formula & space group & system & method & result \\
\hline
trigonal ordered ZnS0.5Se0.5 & P3m1 & +0.75% [11-20] uniaxial strain & Stillinger-Weber (force field) & total energy per atom referenced to zero strain 0.317 meV per atom; axial stress under uniaxial loading (tensile positive) 0.572 GPa \\
BrClGe4P2 & - & atomically thin sheet, εyy = +6%, other strain components zero, y in-plane and ⊥ shortest lattice vector & DFT (PBEsol) & total energy per atom referenced to zero strain 7.881 meV per atom; in-plane uniaxial stress (+ tensile, − compressive) 2.111 N/m \\
zincblende SZn & F-43m & applied [110]–[001] shear of +4.5% & MACE-MPA-0 (machine-learned potential) & total energy per atom referenced to zero strain 5.998 meV per atom; shearing stress (τ) 2.118 GPa \\
MoIr & R-3m & +3% biaxial strain in the (0001) plane & SevenNet-0 (machine-learned potential) & total energy per atom referenced to zero strain 34.22 meV per atom; average in-plane stress (tensile positive) 11.63 GPa \\